Computed values

compound; symmetry; case; theory; remark; result; measured
Li4AgAu3Se4; #12; -; RS-DDH; -; calculated band gap 2.67 eV; -
CuNiSn4; #123; -; SevenNet-0 (machine-learned potential); -; lowest Γ-point phonon frequency excluding acoustic modes (imaginary reported as negative) 34.69 1/cm; -
BaZn2MgSi2O8; P-3; -; SevenNet-l3i5 (machine-learned potential); -; V/N 12.1 Å^3/atom; -
W2Pt3; #139; -; DFT (LDA); -; E_form -0.28 eV/atom; -
CdSiF6; #148; -1% isotropic strain within the (10-10) plane; DD-PBE0; -; calculated smallest direct gap 11.61 eV; -
SrCu2SiSSe3; #1; -; PET-MAD-S 1.6+D3(BJ) (machine-learned potential); -; V/N 21.9 Å^3/atom; -
SnSiGe3O9; #5; -; DFT-HSE06; -; "harmonic mean of the directional hole effective masses 2.518 m_e; largest normal-mode wavenumber at the simulation cell's Brillouin-zone center 969.6 1/cm"; -
α-quartz GeO2; P3121; -0.8% uniaxial strain along [1-100]; DFT-PBEsol; -; "energy difference ΔE with respect to the unstrained lattice 0.125 meV per atom; σ (uniaxial, tension positive) -0.367 GPa"; -
Cd2Hg2ZnTe5; #44; -; PET-OMat-S (machine-learned potential); without LO-TO splitting; highest optical phonon frequency at Γ 165 1/cm; -
ZnAt2; #164; -; PET-MAD-S 1.6+D3(BJ) (machine-learned potential); -; "elastic constant C44 8.04 GPa; Voigt-Reuss-Hill Poisson ratio ν_VRH 0.303"; -
Ni4Mg2In5Sn; #111; -; DFT-PBEsol; -; E_form -0.15 eV/atom; -
LuNi4Au; #216; -; r2SCAN-L; -; N(E) within ~0.2 eV of EF 1.033 states/eV per atom; -
RhCu2Al3; Cmmm; -; SCAN; -; N(E) within ~0.2 eV of EF 0.208 states/eV per atom; -
TaRuN2; #25; -; PBEsol+DMFT; -; calculated band gap 0.00 eV; -
Cu2MgSnS4; I-4; -; CHGNet 0.3.0 (machine-learned potential); -; V/N 21.0 Å^3/atom; -
Ba3GaO; #221; -; AM05; -; V/N 31.0 Å^3/atom; -
MgCdZn2Te4; #82; -; DFT (LDA); -; V/N 30.2 Å^3/atom; -
Rh5Ni; #123; -; AM05; -; N(E) within ~0.2 eV of EF 1.445 states/eV per atom; -
PtCu3; #221; -; BEEF-vdW; -; calculated band gap 0.00 eV; band gap = 0 eV (ordered L1_2, metallic, no gap)
Be3Zn3S5Se; #156; -; DFT-r2SCAN; -; εs 8.2; -
NbRuSi; #187; +1% isotropic strain within the (10-10) plane; rev-vdW-DF2; -; "N(E) within ~0.2 eV of EF 0.545 states/eV per atom; average Fermi velocity 5.191 10⁵ m/s; energy difference ΔE with respect to the unstrained lattice 3.311 meV per atom; direction-averaged in-plane stress σip (positive for tension) 3.381 GPa"; -
delafossite YCuO2; #166; -; RPA@r2SCAN; -; E_form -2.65 eV/atom; -
Ba2LaAsO6; C2/m; -; MACE-MPA-0 (machine-learned potential); -; E_form -2.66 eV/atom; -
HfTiNbPd; #99; -; AM05+SOC; -; calculated band gap 0.00 eV; -